Computed values

We ran DFT-r2SCAN on K2PtS2 in Immm and found that its ε∞ is 5.02.
When monazite-type LaAsO4 in P21/c is calculated with DFT-r2SCAN, the ε∞ is 3.59, the min ω_opt(Γ) is 73 1/cm and the highest phonon frequency at Γ with the non-analytical term correction is 911 1/cm.
When TlPaO4 in R-3m is calculated with DFT-r2SCAN, the ε∞ is 6.43, the min. optical phonon freq. is 77 1/cm and the highest phonon frequency at Γ with the non-analytical term correction is 570 1/cm.
We ran DFT-r2SCAN on YScO3 in R3c and found that its ε∞ is 4.17, its min ω_opt(Γ) is 168 1/cm, its highest phonon frequency at Γ with the non-analytical term correction is 683 1/cm and its average frequency ω_avg of the polar lattice vibrations is 298 1/cm.
We ran DFT-r2SCAN on Na7P5O16 in P1 and found that its ε∞ is 2.17.
When Cs2TiAs2 in Ibam is calculated with DFT-r2SCAN, the ε∞ is 8.05.
When KOCN in Ima2 is calculated with DFT-r2SCAN, the ε∞ is 2.33.
When Cd2GeSe4 in I-4 is calculated with DFT-r2SCAN, the ε∞ is 7.09.
When Sr(SCN)2 in C2/m is calculated with DFT-r2SCAN, the ε∞ is 3.29.
When Bi2ZnPdO6 in C2/c is calculated with DFT-r2SCAN, the ε∞ is 8.47, the min ω_opt(Γ) is 58 1/cm, the highest phonon frequency at Γ with the non-analytical term correction is 627 1/cm and the average frequency ω_avg of the polar lattice vibrations is 91 1/cm.
We ran DFT-r2SCAN on double perovskite Cs2NaInF6 and found that its ε∞ is 2.29.
We ran DFT-r2SCAN on Tl2Cu2ThTe4 in C2/m and found that its ε∞ is 11.05.
When orthorhombic CaZrO3 in Pnma is calculated with DFT-r2SCAN, the ε∞ is 4.27, the min ω_opt(Γ) is 91 1/cm, the highest phonon frequency at Γ with the non-analytical term correction is 770 1/cm and the average frequency ω_avg of the polar lattice vibrations is 137 1/cm.
When Ra2PdZrO6 in R-3m is calculated with DFT-r2SCAN, the ε∞ is 5.47, the min. optical phonon freq. is 68 1/cm, the highest phonon frequency at Γ with the non-analytical term correction is 728 1/cm, the largest principal refractive index is 2.46 and the max. principal BEC of Zr is 9.51 e.
We ran DFT-r2SCAN on VO2F in Cc and found that its ε∞ is 5.15.
We ran DFT-r2SCAN on RbVTeO6 in P21 and found that its ε∞ is 4.48, its min. optical phonon freq. is 39 1/cm, its highest phonon frequency at Γ with the non-analytical term correction is 971 1/cm, its largest principal refractive index is 2.20 and its max. principal BEC of V is 8.80 e.